Computed values

crystal  symmetry  system  method  result  experiment
tetragonal CoNiPd2  P4/mmm  -  PBEsol+DMFT at 600 K with a fixed double counting  minimum of the magnetic-ion character at the VBM and at the CBM (DMFT, 0 if gapless or if the gap is set by a wide band) 0.00 %; mean persistent Co moment (DMFT) 1.81 μB  -
SrBiCoSbO6  Pc  -  r2SCAN+U  formation energy with respect to competing phases 18 meV atom⁻¹  -
spinel MgSc2Te4  -  -  r2SCAN+rVV10  density 4.74 g/cm3; cohesive energy 4.21 eV per atom  -
hexagonal Ni3In  -  double counting: fixed, bands: r2scan, kelvin: 600  r2SCAN+DMFT at 600 K with a fixed double counting  minimum of the magnetic-ion character at the VBM and at the CBM (DMFT, 0 if gapless or if the gap is set by a wide band) 0.00 %  -
monoclinic Ga3MoO6  Cm  -  r2SCAN+U  magnetic moment per atom 0.00 μB/atom  -
orthorhombic Nd2Pd3Sb4  Pnma  -  r2SCAN+rVV10  density 8.60 g/cm3; formation energy with respect to competing phases 70 meV atom⁻¹; total DOS at the Fermi energy 0.46 per eV per atom  -
monoclinic RhHfO2(BO3)  P21/c  -  r²SCAN  density 7.71 g/cm3; formation energy with respect to competing phases 137 meV atom⁻¹; cohesive energy 6.41 eV per atom  -
orthorhombic Ti3Nb2Sb  Amm2  -  r²SCAN  density 6.83 g/cm3; formation energy with respect to competing phases 308 meV atom⁻¹; cohesive energy 4.90 eV per atom  -
anti-Th3P4-type La4Sb3  -  -  r2SCAN+rVV10  calculated energy band gap 0.00 eV  band gap = 0 eV (anti-Th3P4 type, a metal, no gap)
orthorhombic Ru4As3  Pnma  -  r²SCAN  ΔHf -0.15 eV per atom  -
orthorhombic Ni2Rh2O5  Pnma  -  r2SCAN+U  cell volume per atom 10.2 A^3/atom  -
ZnTa2O5  Cmcm  -  r²SCAN  cell volume per atom 12.6 A^3/atom  -
hexagonal CuFeIn2O5  P-6m2  transition: Néel  HSE06 fit to orders  Curie-Weiss temperature from HSE06 energy mapping -1076 K  -
hexagonal NaZnP (0001)  P63/mmc  -  r²SCAN  E_surf 0.50 J/m²  -
monoclinic La7B  P21/m  -  r²SCAN  largest local moment 0.36 μB; μ0M 0.00 T; absolute DOS spin polarization at EF 2 %  -
trigonal MnHfN2  P3m1  -  r²SCAN  bulk elastic modulus 184 GPa  -
In5BiSe  P21/m  -  r2SCAN+rVV10  density 7.23 g/cm3; formation energy with respect to competing phases 49 meV atom⁻¹; cohesive energy 2.79 eV per atom; total DOS at the Fermi energy 0.32 per eV per atom  -
orthorhombic SrLa2GeO6  Pna21  spin-paired calculation  r2SCAN+U  density 5.53 g/cm3  -
MgMoF8  P-3  -  r2SCAN+rVV10  cell volume per atom 12.9 A^3/atom  -
monoclinic YV6W  P21/m  -  r²SCAN  ΔHf 0.03 eV per atom  -
monoclinic AuCrF7  C2/c  -  r2SCAN+U+rVV10  density 5.52 g/cm3; formation energy with respect to competing phases 41 meV atom⁻¹  -
AgTiVO5  P-1  -  r²SCAN  ΔHf -2.37 eV per atom  -
ZrSnW2N6  P1  -  r2SCAN+rVV10  density 7.30 g/cm3; formation energy with respect to competing phases 60 meV atom⁻¹; cohesive energy 6.20 eV per atom; total DOS at the Fermi energy 0.06 per eV per atom  -
orthorhombic K2TiO2Te  Cmcm  -  HSE06  calculated smallest valence-to-conduction band separation at the same k-point 2.91 eV  -